DFT results

PtO (space group No. 225) by LDA (remark: doubtful: it includes the strain energy of another functional's geometry) → ΔE (vs. P42/m phase) 791.1 meV/atom